{"compound": "Pb2ZrTiO6 (PZT 50/50)", "space_group": "#38", "method": "SevenNet-l3i5 (machine-learned potential)", "remark": "without LO-TO splitting", "highest Γ-point phonon frequency [1/cm]": 776}
{"compound": "Ti2ZrMoC4", "space_group": "#12", "system": "+1.5% biaxial strain in the (001) plane", "method": "r2SCAN", "lattice parameter a [Å]": 10.53, "length of lattice vector b [Å]": 3.183, "cell parameter along the c axis [Å]": 5.393, "calculated density [g/cc]": 6.180, "average nearest-neighbor distance ⟨d_NN⟩ [Å]": 2.182, "shortest C nearest-neighbour distance [Å]": 2.147}
{"compound": "Mn3Co3Pt2", "space_group": "P4mm", "system": "+2.4% uniaxial strain along [110]", "method": "PBE", "remark": "not the ground state", "average transverse strain [%]": -0.763}
{"compound": "vacancy-ordered double perovskite rubidium hexabromoplatinate", "space_group": "#225", "system": "on the lattice of Rb2SeBr6", "method": "HSE06@PBE", "calculated minimum direct band gap [eV]": 2.367}
{"compound": "TaW2O8", "space_group": "#38", "system": "+1.6% uniaxial strain along [010]", "method": "PBEsol", "average transverse strain [%]": -0.292}
{"compound": "Sn2Si3C4Ge", "space_group": "#156", "system": "-2.25% biaxial strain in the (0001) plane", "method": "LDA", "N(E) within ~0.2 eV of E_F [states/eV per atom]": 0.143}
{"compound": "ZrWC2", "space_group": "#123", "method": "PBEsol", "average volume per atom [Å³ per atom]": 11.3}
{"compound": "TiVO4", "space_group": "I-4m2", "system": "+3.6% uniaxial strain along [001], other dimensions held", "method": "PBE", "average nearest-neighbor distance ⟨d_NN⟩ [Å]": 1.940, "shortest O nearest-neighbour distance [Å]": 1.932, "d_max from O to its first coordination shell [Å]": 2.047}
{"compound": "3R-MoS2", "space_group": "R3m", "system": "+1.5% biaxial strain in the (0001) plane", "method": "PBE+D3(BJ)", "E_strained − E_unstrained [meV per atom]": 6.297, "average in-plane normal stress (+ tensile, − compressive) [GPa]": 4.039}
{"compound": "MoNiGe4", "space_group": "#166", "method": "LAK", "remark": "doubtful: it includes the strain energy of another functional's geometry", "enthalpy of formation [eV atom⁻¹]": 0.21}
{"compound": "Sr2TiSnO6", "space_group": "#225", "method": "B3LYP", "calculated E_gap [eV]": 4.92}
{"compound": "ordered AlSe0.5S0.5", "space_group": "#156", "system": "+1.6% biaxial strain in the (0001) plane", "method": "GW (G₀W₀@PBE)", "calculated minimum direct band gap [eV]": 3.249}